DFT results

With DD-RSH-CAM, we obtain for C₄Cl₃CoO₄Ge (R3) (same cell size and shape as C₄Cl₃CoO₄Sn) a computed smallest direct gap of 7.490 eV.

With vdW-DF-cx, we obtain for a sheet of In2TeSe (remark: doubtful) an ionization energy of 5.6 eV.

Calculations on Mo2Ru3Co3 (Amm2) with PBEsol+DMFT yield a computed band gap of 0.0 eV.

With LDA, we obtain for Ti2CoMg (F-43m) (on the lattice of Mn2CoMg) a density of states within about 0.2 eV of the Fermi level of 1.590 states/eV per atom, a mean Fermi velocity of 1.650 10⁵ m/s, a largest spin moment on one atom of 0.000 μB and a spin polarisation near the Fermi level of 47.38 %.

Calculations on Fe₄Rh₅Zn (P4/mmm) with r²SCAN yield an energy of formation of -0.3 eV/atom.

Calculations on In₅GaP₄Sb₂ (Pmm2) (under biaxial strain of -1.6% in the (010) plane) with r²SCAN yield a longest distance from P to its first shell of neighbours of 2.571 Å and a strain normal to the (010) plane of 1.139 %.

With rVV10, we obtain for In₄PbGe₃Te₄ (Pm) (under biaxial strain of +1.5% in the (001) plane) a volume of 35 Å³/atom.

Calculations on LaCdPS (R3̄m) (shear strain of +1.8% between the [0001] and [11̄00] directions) with r²SCAN yield a mean electron mass of 0.21 m_e.

With WC, we obtain for Pt₂PdCo₃ (P3m1) a computed band gap of 0.0 eV.

With PET-OMat-S (machine-learned potential), we obtain for RbPbRhF₆ (F4̄3m) (P = 6 GPa) a volume of 14 Å³/atom.

In experiments on SnSe2 (P-3m1), the formation enthalpy is -124.7 kJ/mol (298 K). Calculations on tin diselenide (I4/mcm) with HSE06 (remark: doubtful: it includes the strain energy of another functional's geometry) yield an energy of formation of -0.2 eV/atom.

Calculations on In₃Al₃As₂Sb₄ (P3m1) with r²SCAN yield a volume of 30 Å³/atom.

Calculations on Cs₂Rb₂Au₂PAs (Pm) (same cell size and shape as Cs₂Rb₂Ag₂PAs) with HSE06 yield a computed smallest direct gap of 1.453 eV.

Experiment gives AlP (F-43m) a smallest direct gap of 3.62 eV (zincblende, 300 K, excitonic gap, photoluminescence). Calculations on cubic aluminum phosphide with GW (G₀W₀@PBE) yield a computed smallest direct gap of 4.150 eV.

Calculations on Mg2STe (Pmc21) with PET-OMat-S (machine-learned potential) yield a volume of 28 Å³/atom.

Calculations on Y₃TiO (Pm3̄m) with r2SCAN+SOC yield a net moment of 0.6 μB/atom.